formula	symmetry	method	electron density of states mass [m_e]	effective density of conduction states at 300 K [per cm³]	distance to the next conduction band [eV]	hole density of states mass [m_e]	effective density of valence states at 300 K [per cm³]	distance to the next valence band [eV]
rhombohedral cesium silver aluminum fluoride (Cs2AgAl3F12)	No. 166	r²SCAN	0.65	1.3e+19	2.80	43	7.1e+21	0.00